With SevenNet-0 (machine-learned potential), we obtain for hexagonal LuF3 (#194) a volume per atom of 11.0 Å³ per atom.